Computed values

Compound  Symmetry  Case  Method  Calculated VBM–CBM gap [eV]
(001)-oriented BaCdS2 surface  Pnma, #62  film thickness 13.8 Å  PBEsol  2.00
BeTl2SiTe4  -  film, in (100) orientation,, slab thickness of about 8 Å, indexed in the ordered cell, Te atoms nearest the surface replaced with Se  HSE06  1.28